{"compound": "Sb2Ga2Al3As7", "space_group": "#160", "method": "r2SCAN meta-GGA", "V/N [Å³/atom]": 25.8}
{"compound": "V2Co3Ni", "space_group": "#65", "method": "PET-OMat-S (machine-learned potential)", "V/N [Å³/atom]": 11.2}